Calculations on RhPd3Ge2 (Pmc21) with r2SCAN meta-GGA yield a plasma frequency of 3.04 eV, a rms Fermi velocity of 4.54 ×10⁵ m/s, a resistivity times mean free path of 26.0 ×10⁻¹⁶ Ω m², a lowest plasma frequency of 2.01 eV, a highest plasma frequency of 3.83 eV and a resistivity times mean free path along best axis of 17.3 ×10⁻¹⁶ Ω m².